β-As2Te3 (R-3m) (temperature: 600, doping: 20) was studied in DFT (r2SCAN), where its conductivity mass with 10²⁰ electrons per cm³ at 600 K equals 0.18 mₑ, its complexity factor with 10²⁰ electrons per cm³ at 600 K equals 11.0, its conductivity mass with 10²⁰ holes per cm³ at 600 K equals 0.19 mₑ, its complexity factor with 10²⁰ holes per cm³ at 600 K equals 10.3 and its peak power factor with holes at 600 K for 10 fs along the best axis equals 68.5 μW/(cm K²).
Within DFT (r2SCAN), InGeTe (R-3m, #166) (temperature: 600, doping: 20) is found to have a conductivity mass with 10²⁰ electrons per cm³ at 600 K of 0.17 mₑ, a complexity factor with 10²⁰ electrons per cm³ at 600 K of 0.8, a conductivity mass with 10²⁰ holes per cm³ at 600 K of 0.30 mₑ, a complexity factor with 10²⁰ holes per cm³ at 600 K of 1.4 and a two-signed Seebeck coefficient at 600 K of 90 μV/K.
Within DFT (r2SCAN), SnS2 (R-3m) (temperature: 600, doping: 20) is found to have a conductivity mass with 10²⁰ electrons per cm³ at 600 K of 0.44 mₑ, a complexity factor with 10²⁰ electrons per cm³ at 600 K of 3.3, a peak power factor with electrons at 600 K for 10 fs along the best axis of 30.9 μW/(cm K²), a conductivity mass with 10²⁰ holes per cm³ at 600 K of 1.06 mₑ, a complexity factor with 10²⁰ holes per cm³ at 600 K of 10.2 and a peak power factor with holes at 600 K for 10 fs along the best axis of 166.3 μW/(cm K²).
Sr2CaMgSn2 (P-4m2) (temperature: 600, doping: 20) was studied in r2SCAN with spin-orbit coupling, where its conductivity mass with 10²⁰ electrons per cm³ at 600 K equals 0.70 mₑ, its peak power factor with electrons at 600 K for 10 fs equals 32.7 μW/(cm K²), its peak power factor with electrons at 600 K for 10 fs along the best axis equals 34.5 μW/(cm K²), its conductivity mass with 10²⁰ holes per cm³ at 600 K equals 0.74 mₑ, its peak power factor with holes at 600 K for 10 fs equals 14.7 μW/(cm K²) and its peak power factor with holes at 600 K for 10 fs along the best axis equals 21.8 μW/(cm K²).
Within DFT (r2SCAN), Hg5O3 (C2, #5) (temperature: 600, doping: 20) is found to have a conductivity mass with 10²⁰ electrons per cm³ at 600 K of 0.54 mₑ, a complexity factor with 10²⁰ electrons per cm³ at 600 K of 1.2, a peak power factor with electrons at 600 K for 10 fs along the best axis of 15.0 μW/(cm K²), a conductivity mass with 10²⁰ holes per cm³ at 600 K of 1.93 mₑ, a complexity factor with 10²⁰ holes per cm³ at 600 K of 2.2 and a peak power factor with holes at 600 K for 10 fs along the best axis of 34.0 μW/(cm K²).
RbLiCd2Bi2 (P-3m1, #164) (temperature: 600, doping: 20) was studied in r2SCAN with spin-orbit coupling, where its conductivity mass with 10²⁰ electrons per cm³ at 600 K equals 0.21 mₑ, its conductivity mass with 10²⁰ holes per cm³ at 600 K equals 0.37 mₑ, its peak power factor with holes at 600 K for 10 fs equals 18.6 μW/(cm K²) and its peak power factor with holes at 600 K for 10 fs along the best axis equals 24.1 μW/(cm K²).
Li2CuTaSe4 (P-42m) (temperature: 600, doping: 20) was studied in DFT (r2SCAN), where its conductivity mass with 10²⁰ electrons per cm³ at 600 K equals 1.41 mₑ, its complexity factor with 10²⁰ electrons per cm³ at 600 K equals 1.2, its peak power factor with electrons at 600 K for 10 fs along the best axis equals 21.2 μW/(cm K²), its conductivity mass with 10²⁰ holes per cm³ at 600 K equals 2.27 mₑ, its complexity factor with 10²⁰ holes per cm³ at 600 K equals 1.5 and its peak power factor with holes at 600 K for 10 fs along the best axis equals 38.7 μW/(cm K²).
HgUO4 (R-3m, #166) (temperature: 600, doping: 20) was studied in DFT (r2SCAN), where its conductivity mass with 10²⁰ electrons per cm³ at 600 K equals 8.08 mₑ, its complexity factor with 10²⁰ electrons per cm³ at 600 K equals 0.9, its peak power factor with electrons at 600 K for 10 fs along the best axis equals 31.5 μW/(cm K²), its conductivity mass with 10²⁰ holes per cm³ at 600 K equals 1.82 mₑ, its complexity factor with 10²⁰ holes per cm³ at 600 K equals 4.0 and its peak power factor with holes at 600 K for 10 fs along the best axis equals 61.7 μW/(cm K²).
Within DFT (r2SCAN), SnSeS (P21/m, #11) (temperature: 600, doping: 20) is found to have a conductivity mass with 10²⁰ electrons per cm³ at 600 K of 0.47 mₑ, a complexity factor with 10²⁰ electrons per cm³ at 600 K of 5.7, a peak power factor with electrons at 600 K for 10 fs along the best axis of 60.3 μW/(cm K²), a conductivity mass with 10²⁰ holes per cm³ at 600 K of 0.92 mₑ, a complexity factor with 10²⁰ holes per cm³ at 600 K of 1.3 and a peak power factor with holes at 600 K for 10 fs along the best axis of 25.7 μW/(cm K²).
Within DFT (r2SCAN), Nd3LuN4 (P4/mmm) (temperature: 600, doping: 20) is found to have a conductivity mass with 10²⁰ electrons per cm³ at 600 K of 0.21 mₑ, a complexity factor with 10²⁰ electrons per cm³ at 600 K of 3.7, a peak power factor with electrons at 600 K for 10 fs along the best axis of 20.1 μW/(cm K²), a conductivity mass with 10²⁰ holes per cm³ at 600 K of 0.51 mₑ, a complexity factor with 10²⁰ holes per cm³ at 600 K of 5.7 and a peak power factor with holes at 600 K for 10 fs along the best axis of 76.5 μW/(cm K²).